Simulation summary

Q: What does PET-OMat-S (machine-learned potential) give for Ti3ZrBi2P2 (No. 156)?
A: The E_form is -0.79 eV/atom.

Task: estimate the DFT-LDA result for PoCl2 (No. 123) (Pmmm initial structure).
Answer: E_form -0.44 eV/atom

Q: What does HSE06 hybrid DFT give for NaBa4Ta3O12 (No. 229)?
A: The E_form is -2.99 eV/atom.

Task: estimate the r2SCAN+D3(BJ) result for P3Se3O2 (I4/mmm).
Answer: E_form -0.07 eV/atom